{"formula": "SmTlSe2", "sg": "R-3m", "xc": "r2SCAN", "electronic DOS in a window of about ±0.2 eV centered on the Fermi energy [states/eV per atom]": 1.355, "average v_F [10⁵ m/s]": 0.757, "spin polarization near the Fermi level [%]": 87.35, "largest local spin magnetic moment μ_spin [μB]": 5.102}
{"formula": "Y2HfN3", "sg": "I4/mmm, #139", "xc": "PET-OMAD-S (machine-learned potential)", "remark": "without LO-TO splitting", "highest phonon wavenumber at q = 0 (without LO–TO splitting) [cm⁻¹]": 578}
{"formula": "C40 VGe2", "sg": "P6422", "xc": "r2SCAN", "electronic DOS in a window of about ±0.4 eV centered on the Fermi energy [states/eV per atom]": 0.495}
{"formula": "V2FePt6", "sg": "P-62m, #189", "xc": "MS-B86bl", "remark": "not the ground state", "electronic DOS in a window of about ±0.4 eV centered on the Fermi energy [states/eV per atom]": 0.751, "spin polarization near the Fermi level [%]": -4.68, "largest local spin magnetic moment μ_spin [μB]": 3.047}
{"formula": "BaSrCrO4", "sg": "P21/m, #11", "xc": "r²SCAN+rVV10", "net magnetization [Bohr magnetons per atom]": 0.29}
{"formula": "TaWV2S8", "sg": "Pmm2, #25", "case": "Al incorporated on the vanadium sublattice (site 1 of 2), 1 out of 4", "xc": "PET-OMat-S (machine-learned potential)", "remark": "doubtful: it includes the strain energy of another functional's geometry", "energy of substitution [eV]": 1.71}
{"formula": "V2MnBr6", "sg": "C2/m, #12", "xc": "r²SCAN+rVV10", "remark": "not the ground state", "V/N [Å3/atom]": 25.9}
{"formula": "Pt2CuAl", "sg": "P4/mmm, #123", "case": "Mn incorporated on the Cu sublattice, doped with 25% manganese", "xc": "LDA", "electronic DOS in a window of about ±0.4 eV centered on the Fermi energy [states/eV per atom]": 0.272, "spin polarization near the Fermi level [%]": -18.10, "net spin magnetisation per cell [μB]": 4.087, "largest local spin magnetic moment μ_spin [μB]": 3.434}
{"formula": "Pb4Cd3S3Se4", "sg": "Cm, #8", "xc": "LDA", "remark": "doubtful: it includes the strain energy of another functional's geometry", "formation energy [eV atom⁻¹]": -0.51}
{"formula": "Ta4Al3", "sg": "P6/mmm, #191", "case": "Hf incorporated on the Ta sublattice (8-fold site), 1 out of 16", "xc": "r²SCAN+D3(BJ)+SOC", "remark": "doubtful: it includes the strain energy of another functional's geometry", "energy of substitution [eV]": 0.00}
{"formula": "Mg5Al9", "sg": "R-3m, #166", "xc": "HSE06", "electronic DOS in a window of about ±0.4 eV centered on the Fermi energy [states/eV per atom]": 0.363}
{"formula": "Ru9Zn7Sb8", "sg": "Fm-3m, #225", "case": "As incorporated on the Sb sublattice (4-fold site), 1 out of 8", "xc": "HISS", "electronic DOS in a window of about ±0.4 eV centered on the Fermi energy [states/eV per atom]": 0.311}
{"formula": "TiMo2TaSe8", "sg": "Pmm2, #25", "case": "Sb incorporated on the Mo sublattice (site 2 of 2), 1 out of 8", "xc": "SevenNet-0 (machine-learned potential)", "remark": "doubtful: it includes the strain energy of another functional's geometry", "energy of substitution [eV]": 1.98}
{"formula": "Pd2CuSn", "sg": "P4/mmm, #123", "case": "neutral missing Sn atom, 32-atom supercell, referenced to the pure elements", "xc": "PBEsol", "E_f [eV]": 2.00}
{"formula": "NaBi2TaO6", "sg": "R3", "case": "Mo substituting for Ta, 1 in 4", "xc": "HSE06", "remark": "doubtful: differences from other cells or methods may come from unequal k-meshes, smearings or other settings", "largest local spin magnetic moment μ_spin [μB]": 0.494}
{"formula": "ordered Mg0.5Zn0.5Te", "sg": "Pna21, #33", "case": "(010)-oriented surface, 4.4 Å thick film", "xc": "HISS", "calculated E_gap [eV]": 4.02}